DFT results

At the r²SCAN level, the neutral carbon interstitial in La8Ge5As (I-4) (periodic cell with 28 atoms) shows a largest shift of a host atom of 0.317 Å.
At the optB88-vdW level, a neutral manganese self-interstitial in H4MnO2Br2 (C2/m) (36-atom cell, chemical potentials of the pure elements) (remark: not the ground state; doubtful: it includes the strain energy of another functional's geometry) shows a defect formation energy of 1.85 eV.
At the HSE06 level, CoPTe (Pca21) shows a calculated band gap of 1.02 eV.
At the r²SCAN level, the (11-20) surface of CoCu2 (P-6m2) (4.9 Å film) shows a calculated band gap of 0.00 eV.
According to HSE06, B substituting for Al in AlSb (F-43m) (1 in 27) has a substitution energy of 2.27 eV.
At the PBEsol level, Fe9Pt2Ni (P4/mmm) shows a density of states within about 0.4 eV of the Fermi level of 1.195 states/eV per atom, a spin polarisation near the Fermi level of -29.55 % and a largest spin moment on one atom of 2.682 μB.
According to HSE06, substitutional chlorine on the sulfur site (site 2 of 3) in wurtzite-stannite Ag2HgSnS4 (1 of 16 replaced) has a calculated widest gap near the Fermi level of 0.952 eV and a calculated gap between filled and empty levels of 0.000 eV. When undoped Ag2HgSnS4 (wurtzite-stannite, Pmn21) is measured, the band gap is 1.32 eV.
At the r²SCAN+D3(BJ) level, V2W(10-10) surface (P-3m1) (slab thickness = 3.7 Å) shows a surface energy of 3.44 J/m2.
At the r²SCAN+rVV10 level, PbBiPO5 (P-1) (remark: doubtful) shows a hole mass (harmonic mean over directions) of 2.125 m_e.
According to rVV10, a neutral selenium monovacancy (site 3 of 5) in TaSn2SSe5 (Cm) (27-atom cell, chemical potentials of the pure elements) has a defect formation energy of 0.90 eV.
At the LDA level, a neutral oxygen monovacancy (next to 1 Ir) in Sc2IrInO8 (Cmmm) (24-atom cell, chemical potentials of the pure elements) (remark: doubtful: it includes the strain energy of another functional's geometry) shows a defect formation energy of 2.52 eV.
At the BEEF-vdW level, substitutional nitrogen on the carbon site (next to 3 Si and 1 Ti) in NbTi2Si2C5 (P3m1) (1 of 15 replaced) shows a density of states within about 0.4 eV of the Fermi level of 0.352 states/eV per atom.
According to PBEsol, Sn2Se3(0001) surface (R-3c) (slab thickness = 13.0 Å) has a surface energy of 0.15 J/m2.
At the PBEsol level, Mg3La2Co2(100) surface (C2/m) (slab thickness = 14.9 Å) shows a density of states within about 0.2 eV of the Fermi level of 0.830 states/eV per atom, a spin polarisation near the Fermi level of 2.53 % and a largest spin moment on one atom of 0.548 μB.
At the PBEsol level, ScIrCoGa(110) surface (F-43m) (slab thickness = 10.7 Å) shows a mean distance to the nearest neighbour of 2.550 Å, a distance between the film's outermost nuclei of 8.912 Å and a shortest distance between two atoms of 2.425 Å.
At the HSE06 level, MgYNiCu(110) surface (F-43m) (slab thickness = 6.9 Å) shows a work function of 3.23 eV.
According to rVV10, Mg5Cu(10-10) surface (P-62m) (slab thickness = 4.6 Å) (remark: doubtful: it includes the strain energy of another functional's geometry) has a surface energy of 0.85 J/m2.
At the r²SCAN level, the (101) surface of La2Cu2Ga (P4/mbm) (7.0 Å film) shows a surface energy of 1.01 J/m2.
According to r²SCAN+SOC, Hf7TiC8 (C2/m) has a density of states within about 0.4 eV of the Fermi level of 0.123 states/eV per atom.
At the r²SCAN level, IrRh5Sn8 (P-1) shows a volume of 20.0 Å³/atom.
According to BEEF-vdW, Pd2P (Fm-3m) has a density of states within about 0.2 eV of the Fermi level of 0.680 states/eV per atom and a mean Fermi velocity of 5.733 10⁵ m/s.
According to HSE06, a neutral Ti-on-As antisite (next to 3 Ti and 3 Zr) in Zr3TiSb2As2 (P3m1) (32-atom cell) has a density of states within about 0.4 eV of the Fermi level of 0.437 states/eV per atom.
According to r²SCAN+rVV10, substitutional aluminum on the tellurium site (6-fold site) in Te4O9 (R-3) (1 of 8 replaced) has a substitution energy of -1.47 eV.
According to optB86b-vdW, Y3PdAg2(110) surface (P4/mmm) (slab thickness = 7.5 Å) (remark: doubtful: it includes the strain energy of another functional's geometry) has a surface energy of 1.21 J/m2.
At the HSE06 level, MgZrN2(110) surface (I41/amd) (slab thickness = 4.7 Å) shows a mean distance to the nearest neighbour of 2.117 Å, a distance between the film's outermost nuclei of 3.048 Å and a shortest distance between two atoms of 2.075 Å.
At the r²SCAN level, a (100) slab of CaNiPN (~7 Å thick, indexed on the ordered crystal's axes, outermost Ca replaced by Pb) shows a density of states within about 0.2 eV of the Fermi level of 0.413 states/eV per atom.
At the r²SCAN level, substitutional bismuth on the arsenic site in La4Ge2As (I-42d) (1 of 4 replaced) shows a lattice constant a of 9.408 Å, a lattice constant c of 9.368 Å, a mean distance from the doped site to its 8 nearest neighbours of 3.360 Å and a change in volume per atom of 1.855 %.
According to PBEsol, Zr3Pd2Al(101) surface (P4/mmm) (slab thickness = 11.7 Å) has a work function of 3.94 eV.
At the BEEF-vdW level, PuOF (P4/nmm) shows a net moment of 1.67 μB/atom.
At the OFR2 level, substitutional boron on the germanium site in ZnGeO3 (Pnma) (12.5% B doping) shows a net spin moment of the cell of 1 μB and a largest spin moment on one atom of 0.440 μB.
At the MACE-MPA-0+D3(BJ) (machine-learned potential) level, a neutral Se vacancy (site 1 of 5) in In7GaTe3Se5 (P3m1) (48-atom cell, from the pure elements) shows a defect formation energy of 2.39 eV.
According to WC, MgFe2O4 (P2/m) (remark: doubtful: a label or description may not fit the structure that was computed) has a largest spin moment on one atom of 3.464 μB. In experiments on MgFe2O4 (spinel, Fd-3m), the ordered moment is 2.48 μB (for Fe, Fe3+ on octahedral B site, 14 mol% Mg on A sites, neutron diffraction).